{"formula": "Mg2Cd2S3Se", "sg": "Cmmm", "case": "neutral interstitial O, biaxial ε∥ = -1% on (010) ≡ {001}_tet, 32 atoms/cell, μi from the pure elements", "xc": "PBE", "defect formation energy [eV]": -0.8}
{"formula": "Fe2Pt3Ni3", "sg": "P-4m2", "case": "with -2% equibiaxial strain applied parallel to (001)", "xc": "PBEsol", "density of states within about 0.4 eV of the Fermi level [states/eV per atom]": 0.959, "spin polarisation near the Fermi level [%]": -44.69, "largest spin moment on one atom [μB]": 3.002}